Calculated properties

an isolated pair of neutral Kr and Cs atoms, lowest electronic state found, head-on collision, by centre-of-mass energy
functional: scalar-relativistic PBE0
remark: not checked against measurements
minimum approach distance at an energy of 1 eV: 2.771 angstrom
minimum approach distance at an energy of 3 eV: 2.427 angstrom
minimum approach distance at an energy of 10 eV: 2.035 angstrom
minimum approach distance at an energy of 30 eV: 1.668 angstrom
minimum approach distance at an energy of 100 eV: 1.278 angstrom
minimum approach distance at an energy of 300 eV: 0.965 angstrom

isolated Na⁰–S⁰ atom pair, lowest-energy state found, zero impact parameter, as a function of c.m. collision energy
functional: scalar-relativistic PBE0
remark: not checked against measurements
minimum approach distance at an energy of 1000 eV: 0.3725 angstrom
minimum approach distance at an energy of 3000 eV: 0.2285 angstrom